Calculated properties

cubic LaFeO3 (Pm-3m), at 2.5 GPa
functional: DFT-PBE
remark: doubtful
magnetization M: 0.60 μ_B/atom
experiment: LaFeO3 (orthorhombic perovskite, Pnma) at ambient pressure: saturation moment per atom 0.0088 μB (single crystal, in a saturating field, weak ferromagnetic moment of canted antiferromagnet, bulk)